{"formula": "zinc-blende SiGe", "sg": "F-43m", "case": "interstitial B, an ordered alloy, in its lowest form at each charge", "xc": "DD-r2SCAN", "remark": "not checked against measurements", "relaxation volume (charge -1, Fermi level at the valence band top) [Å³]": 3.1, "relaxation volume (charge -1, Fermi level at the conduction band bottom) [Å³]": 5.7, "slope of the formation energy with tensile biaxial strain in the (001) plane (charge -1, Fermi level at the valence band top, minimum over orientations) [meV/%]": -87, "slope of the formation energy with tensile biaxial strain in the (001) plane (charge -1, Fermi level at the valence band top, maximum over orientations) [meV/%]": 11, "slope of the formation energy with tensile strain under uniaxial stress along [110] (charge -1, Fermi level at the valence band top, minimum over orientations) [meV/%]": -154, "slope of the formation energy with tensile strain under uniaxial stress along [110] (charge -1, Fermi level at the valence band top, maximum over orientations) [meV/%]": 69}
{"formula": "4H-SiC", "sg": "P63mc", "case": "interstitial Fe, in the lowest form on its migration path", "xc": "PBEsol", "remark": "a rival form or path lies close; not checked against measurements", "relaxation volume (charge 0) [Å³]": 9.2}
{"formula": "MgO (magnesium oxide)", "case": "complex of substitutional N on the O site and a vacant Mg site, ground-state configuration in each charge state", "xc": "HSE06", "remark": "not checked against measurements", "relaxation volume (charge +1, Fermi level at the valence band top) [Å³]": 7.9, "relaxation volume (charge +1, Fermi level at the conduction band bottom) [Å³]": 18.2}
{"formula": "GaN (gallium nitride)", "case": "complex of substitutional B on the Ga site and a vacant Ga site, at the lowest point of the migration energy curve", "xc": "r2SCAN", "remark": "a rival form or path lies close; not checked against measurements", "relaxation volume (charge -3, Fermi level at the valence band top) [Å³]": -8.8, "relaxation volume (charge -3, Fermi level at the conduction band bottom) [Å³]": -25.9}